First-principles data

We ran DFT-r2SCAN on Zr2SiAs3 (P-4m2) and found that its states at the Fermi level is 0.26 per eV per atom. When Ag3CuSb3Se8 (R-3m) is calculated with DFT-r2SCAN, the states at the Fermi level is 0.37 per eV per atom. When Y3Ni (Pnma) is calculated with DFT-r2SCAN, the states at the Fermi level is 0.94 per eV per atom. When Y3Rh2B2N3 (I4/mmm) is calculated with DFT-r2SCAN, the states at the Fermi level is 0.26 per eV per atom. When Ca2Pd5Si3 (Ibam) is calculated with DFT-r2SCAN, the states at the Fermi level is 0.38 per eV per atom. We ran DFT-r2SCAN on MoFe4Rh (F-43m) and found that its states at the Fermi level is 0.79 per eV per atom. We ran DFT-r2SCAN on YIr3Si2 (P6/mmm) and found that its states at the Fermi level is 0.30 per eV per atom. When Y3Cu4In7 (C2/m) is calculated with DFT-r2SCAN, the states at the Fermi level is 0.31 per eV per atom. We ran DFT-r2SCAN on Nb6Mo5Fe (Immm) and found that its states at the Fermi level is 0.58 per eV per atom. We ran DFT-r2SCAN on LiBaGe2 (Pnma) and found that its states at the Fermi level is 0.22 per eV per atom. We ran DFT-r2SCAN on MgPd2Bi (Fm-3m) and found that its states at the Fermi level is 0.33 per eV per atom. When PbTa3S6 (P6_3/mcm) is calculated with DFT-r2SCAN, the states at the Fermi level is 0.26 per eV per atom.